At the DFT-LDA level, tetragonal perovskite TiPbO3 (biaxially strained by -3.6% in the (110) plane) (remark: doubtful: it includes the strain energy of another functional's geometry) shows a strain energy of -12.90 meV per atom.

At the PET-OMat-S (machine-learned potential) level, Ti2SiGe [Pmmm] (biaxially strained by +1% in the (001) plane) shows a strain energy of 2.374 meV per atom and a half-trace of the in-plane stress tensor (compression negative) of 2.408 GPa.

According to PET-OMAD-S (machine-learned potential), VInC2 [R3m] (biaxially strained by +1.5% in the (11-20) plane) has a strain energy of 4.514 meV per atom and a half-trace of the in-plane stress tensor (compression negative) of 3.356 GPa.

At the GGA-PBEsol level, Pb5Se2Te3 [C2/m] (biaxially strained by -1% in the (001) plane) shows a strain energy of 2.035 meV per atom and a half-trace of the in-plane stress tensor (compression negative) of -1.035 GPa.

At the GGA-PBEsol level, AlInZn3O6 [R3m] (-3% biaxial strain parallel to (0001), zero out-of-plane strain) (remark: doubtful) shows a strain energy of 26.48 meV per atom.

At the GGA-PBEsol level, orthorhombic tridymite (SiO2) [C2221] (+3% [010] uniaxial strain) shows a strain energy of 2.466 meV per atom and a uniaxial stress (+ tensile, − compressive) of 1.978 GPa.

At the PW91 level, Co2GeSi [P21] (applied [010]–[100] shear of +3.6%) shows a strain energy of 4.717 meV per atom and a shearing stress (τ) of 3.565 GPa.

According to PBE+D3(BJ), Bi4O4Cl3Br [Amm2] (+1.5% biaxial strain in the (001) plane) has a strain energy of 3.657 meV per atom and a half-trace of the in-plane stress tensor (compression negative) of 2.050 GPa.

At the MACE-MPA-0 (machine-learned potential) level, Ga2Hg2Mn [Fmmm] (biaxially strained by -2.4% in the (001) plane) (remark: not the ground state) shows a strain energy of 9.611 meV per atom and a half-trace of the in-plane stress tensor (compression negative) of -3.125 GPa.

At the rigid-ion Morse (force field) level, SnZnO3 [R32] (biaxially strained by +1.2% in the (0001) plane) shows a strain energy of 3.080 meV per atom and a half-trace of the in-plane stress tensor (compression negative) of 3.620 GPa.

At the GGA-PBEsol level, a 2D slab of Ga4SeS3 (uniaxial strain of -0.8% in the sheet plane, transverse to the shortest primitive vector) shows a strain energy of 0.549 meV per atom and a uniaxial stress (tension positive) of -0.634 N/m.

According to GGA-PBEsol, Sn2PbBaS4 [C2/m] (+1.5% biaxial strain parallel to (010), zero out-of-plane strain) has a strain energy of 3.635 meV per atom and a half-trace of the in-plane stress tensor (compression negative) of 1.462 GPa.

At the GGA-PBEsol level, GeSi4C4Sn [Imm2] (biaxially strained by -1.5% in the (001) plane) (remark: doubtful) shows a strain energy of 5.301 meV per atom.

At the MACE-MPA-0 (machine-learned potential) level, GaAl2N3 [Cm] (+0.5% biaxial strain in the (001) plane) shows a strain energy of 0.586 meV per atom and a half-trace of the in-plane stress tensor (compression negative) of 1.676 GPa.

At the DFT-LDA level, AlGa2PAs2 [Imm2] (-1.2% [001] uniaxial strain) shows a strain energy of 0.798 meV per atom and a uniaxial stress (+ tensile, − compressive) of -0.970 GPa.

According to MACE-MPA-0 (machine-learned potential), NbLiO3 [C2/m] (+0.8% [100] uniaxial strain) has a strain energy of 0.300 meV per atom and a uniaxial stress (+ tensile, − compressive) of 1.002 GPa.